r²SCAN+U run on monoclinic BaF8In2Ti [P2/m, #10] finished: average volume per atom = 18.4 Å3/atom
r2SCAN meta-GGA run on tetragonal BaGe2In4 [P42/mnm, #136] finished: average volume per atom = 27.1 Å3/atom
r²SCAN+rVV10 run on triclinic FHSe [P1, #1] finished: absorption cross section per unit volume of a small sphere in water from 400 to 700 nm = 10 μm²/μm³, absorption cross section per unit volume of a small sphere in water from 700 to 1350 nm = 2.6 μm²/μm³
r2SCAN meta-GGA run on tetragonal AuCuLaSn2 [P4/nmm, #129] finished: Drude plasma frequency = 3.99 eV, RMS Fermi velocity = 5.88 ×10⁵ m/s, product of resistivity and mean free path = 19.6 ×10⁻¹⁶ Ω m², ωp,min = 3.72 eV, ωp,max = 4.12 eV, best-axis ρλ = 18.0 ×10⁻¹⁶ Ω m²
HSE06 hybrid DFT run on Ba3CaGe2 [Ibam] finished: calculated energy band gap = 0.33 eV
r²SCAN+U+rVV10 run on triclinic C12H24Ba2Cl2N4NiO18 [P-1, #2] finished: nearest-neighbour Ba–O distance = 2.72 angstrom
r²SCAN+rVV10 run on rhombohedral CsLiP2S8U [R-3c, #167] finished: total magnetic moment per atom = 0.00 μB/atom
r2SCAN meta-GGA run on orthorhombic LaPdSi2 [Cmcm, #63] finished: unscreened plasma energy of the conduction electrons = 4.47 eV, smallest principal value of unscreened ħω_p = 3.42 eV, lowest plasmon energy = 15.11 eV, LSPR quality factor −ε′/ε″ (λ = 633 nm) = 0.07, solar absorptance of an opaque sample = 44 %, daylight transmittance of a 10 nm film = 30 %
r²SCAN+U run on trigonal CuF6NaNi [P-31c, #163] finished: average volume per atom = 12.2 Å3/atom
r2SCAN meta-GGA run on GaTaO4 [C2/m] finished: Ta quadrupolar coupling constant CQ (absolute value) = 1442 MHz, highest Ta NQR frequency = 283 MHz
r²SCAN+rVV10 run on monoclinic CuSe2Te [Cm, #8] finished: DOS at the Fermi level = 0.28 per eV per atom
HSE06 hybrid DFT run on triclinic Cl8In2KTa [P-1, #2] finished: calculated direct gap Eg^dir = 1.60 eV, calculated energy gap including spin-orbit interaction = 1.29 eV, calculated lowest direct bandgap including spin-orbit interaction = 1.54 eV
r2SCAN meta-GGA run on orthorhombic AuMg2Y [Cmcm, #63] finished: G-modulus = 23.2 GPa, elastic modulus (E) = 62.1 GPa, Poisson ratio (ν) = 0.34, crystallographic density Dx = 6.10 g cm⁻³, K = 64.0 GPa, elastic anisotropy (universal index) = 4.0
r²SCAN+U run on InTaVO6 [C2/c] finished: effective mass of electrons = 2.70 m0
r2SCAN meta-GGA run on tetragonal La2PdZn7 [P-4m2, #115] finished: occupation n_5d per La atom = 2.7, occupied La 5d band centre relative to EF = -1.97 eV, occupation n_4f per La atom = 0.2, occupied La 4f band centre relative to EF = -1.45 eV, occupation n_4d per Pd atom = 9.5, occupied Pd 4d band centre relative to EF = -3.14 eV
r2SCAN meta-GGA run on CeTh3N4 [Cmmm] finished: heat of formation = -1.74 eV atom⁻¹
r2SCAN meta-GGA run on tetragonal B2RhRuSr [I-4m2, #119] (remark: metallic, and in good metals electrons carry most of the heat) finished: B/G = 1.84, longitudinal elastic wave velocity (vl) = 5.14 km s⁻¹, vt = 2.89 km s⁻¹, mean sound velocity vm = 3.21 km s⁻¹, ΘD = 376 K, theoretical minimum κL = 0.94 W m⁻¹ K⁻¹
r2SCAN meta-GGA run on Sc3Cu2Al4 [C2/m] finished: electric field gradient (EFG) Vzz at copper nuclei = 3.44 ×10²¹ V/m², electric field gradient asymmetry η at the copper nucleus = 0.26, Cu quadrupolar coupling constant CQ (absolute value) = 18.3 MHz, highest Cu NQR frequency = 9.25 MHz
r²SCAN+rVV10 shifted to the HSE06 gap run on Cs3Al2P3 [P21/m] finished: refractive index (589 nm, nearly ⊥ bc plane) = 2.66, refractive index at 589 nm at 4° to the c axis = 2.81, real part of the refractive index for E ∥ b at 589 nm = 2.83
r²SCAN shifted to the HSE06 gap with spin–orbit coupling run on tetragonal AcNaPb2Se4 [I4/mmm, #139] finished: refractive index at 589 nm (E ⊥ c) = 3.96, refractive index along the c axis at 589 nm = 4.05
r2SCAN meta-GGA run on LuRh [Pm-3m] finished: heat of formation = -1.02 eV atom⁻¹
r2SCAN meta-GGA run on Ti2Co2BiSb [Pm] finished: calculated lowest direct bandgap including spin-orbit interaction = 1.05 eV
r2SCAN meta-GGA run on tetragonal Mg2ScSr [P4/mmm, #123] finished: electric field gradient (EFG) Vzz at strontium nuclei = -4.21 ×10²¹ V/m², electric field gradient asymmetry η at the strontium nucleus = 0.00, Sr quadrupolar coupling constant CQ (absolute value) = 31.0 MHz, highest Sr NQR frequency = 5.17 MHz, electric field gradient (EFG) Vzz at scandium nuclei = 2.39 ×10²¹ V/m², electric field gradient asymmetry η at the scandium nucleus = 0.00
r2SCAN meta-GGA run on hexagonal ordered Ni3Sn0.5Ge0.5 [P-6m2, #187] finished: CIELAB lightness L* = 81, a* coordinate in CIELAB color space = -3, b* value = 9, colour coordinate C* (CIELAB) = 10